Calculated properties

Compound & Symmetry & Case & Functional & Remark & Result \\
\hline
SrZnO$_2$ & Pnma, No. 62 & at 8 GPa & r²SCAN & - & lowest zone-centre optic mode frequency (negative when imaginary) 35.42 cm⁻¹ \\
Rb$_2$HgSiSe$_4$ & I-42m, No. 121 & lattice parameters set to K$_2$HgSiSe$_4$ values & HSE & - & lowest zone-centre optic mode frequency (negative when imaginary) 38.86 cm⁻¹ \\
Al$_2$B$_5$N$_6$P & R3m, No. 160 & +3% equibiaxial strain in (0001) & r²SCAN & - & lowest zone-centre optic mode frequency (negative when imaginary) 117.0 cm⁻¹ \\
Sb4AlP4As & I-4m2 & - & r²SCAN & - & lowest zone-centre optic mode frequency (negative when imaginary) -49.89 cm⁻¹ \\
Fe$_3$NiCo$_2$ & Cmmm, No. 65 & lattice parameters set to Fe$_3$PtCo$_2$ values & GGA-PBEsol & - & lowest zone-centre optic mode frequency (negative when imaginary) 145.4 cm⁻¹ \\
ZrInZn2 & P4/mmm & - & GGA-PBEsol & - & lowest zone-centre optic mode frequency (negative when imaginary) 107.4 cm⁻¹; e-ph resistivity at 300 K (I ∥ ab) 15.12 μΩ-cm; phonon-limited electrical resistivity ρ$_c$ at 300 K 13.79 μΩ-cm; e-ph coupling constant 0.242; electronic mean free path ℓ at 300 K 12.85 nm \\
SrAsH & P21/m & -1.6% biaxial strain in the (010) plane & PET-OMAD-S (machine-learned potential) & - & lowest zone-centre optic mode frequency (negative when imaginary) 57.65 cm⁻¹ \\
Y$_6$CoO$_{12}$ & R-3, No. 148 & - & r²SCAN & - & lowest zone-centre optic mode frequency (negative when imaginary) 50.50 cm⁻¹ \\
CaYSi$_2$ & Amm2, No. 38 & - & PET-OMAD-S (machine-learned potential) & - & lowest zone-centre optic mode frequency (negative when imaginary) 162.6 cm⁻¹ \\
AuCuAl$_2$Se$_4$ & I-4, No. 82 & - & HSE & - & lowest zone-centre optic mode frequency (negative when imaginary) 25.68 cm⁻¹ \\
LuFCl$_2$ & C2/c, No. 15 & at 16 GPa & r²SCAN & - & lowest zone-centre optic mode frequency (negative when imaginary) 102.8 cm⁻¹; average electronic part of the relative permittivity 3.665; n$_{avg}$ (long-wavelength limit, mean over directions) 1.915 \\
Ge$_9$C & R3m, No. 160 & +0.8% [0001] uniaxial strain & GGA-PBEsol & - & lowest zone-centre optic mode frequency (negative when imaginary) 46.84 cm⁻¹ \\
Pb$_3$CdSSe$_3$ & Imm2, No. 44 & +1% (001) biaxial strain, out-of-plane dimension fixed & r2SCAN+rVV10 & - & lowest zone-centre optic mode frequency (negative when imaginary) 17.75 cm⁻¹ \\
KCu$_4$P$_3$ & R-3m, No. 166 & - & PET-OMat-S (machine-learned potential) & - & lowest zone-centre optic mode frequency (negative when imaginary) 65.59 cm⁻¹ \\
CsBrF$_6$ & R-3m, No. 166 & - & r²SCAN & doubtful: two programs disagree under PBEsol & lowest zone-centre optic mode frequency (negative when imaginary) 41.34 cm⁻¹ \\
MgHgS$_2$ & P3m1, No. 156 & +2.25% axial strain along [1-100] at fixed cross-section & r²SCAN & - & lowest zone-centre optic mode frequency (negative when imaginary) 22.69 cm⁻¹ \\
WPt$_3$ & Pm-3m, No. 221 & lattice parameters set to WNi$_3$ values & HSE & - & lowest zone-centre optic mode frequency (negative when imaginary) 197.2 cm⁻¹ \\
In$_2$Al$_3$P$_5$ & I-4m2, No. 119 & at 3 GPa & GFN1-xTB (tight binding) & - & lowest zone-centre optic mode frequency (negative when imaginary) 43.46 cm⁻¹ \\
Co$_3$Al$_2$Ge$_2$ & Immm, No. 71 & lattice parameters set to Co$_3$Ga$_2$Ge$_2$ values & r²SCAN & - & lowest zone-centre optic mode frequency (negative when imaginary) 107.0 cm⁻¹ \\
SrMoO$_4$ & C2/c, No. 15 & lattice parameters set to HgMoO$_4$ values & r²SCAN & doubtful: two programs disagree under PBEsol & lowest zone-centre optic mode frequency (negative when imaginary) 49.74 cm⁻¹ \\
AlTlSb$_2$ & I-42d, No. 122 & - & PET-MAD-S 1.6 (machine-learned potential) & - & lowest zone-centre optic mode frequency (negative when imaginary) 34.83 cm⁻¹ \\
TiIrRhPt & Pmmm, No. 47 & +1.5% [100] uniaxial strain & r²SCAN & - & lowest zone-centre optic mode frequency (negative when imaginary) 121.8 cm⁻¹ \\
VPd$_2$ & Cmcm, No. 63 & - & MACE-MPA-0 (machine-learned potential) & - & lowest zone-centre optic mode frequency (negative when imaginary) 96.93 cm⁻¹ \\
monoclinic AlNbO$_4$ & - & +3% [010] uniaxial strain & GGA-PBEsol & - & lowest zone-centre optic mode frequency (negative when imaginary) 102.1 cm⁻¹; average electronic part of the relative permittivity 4.214; n$_{avg}$ (long-wavelength limit, mean over directions) 2.053 \\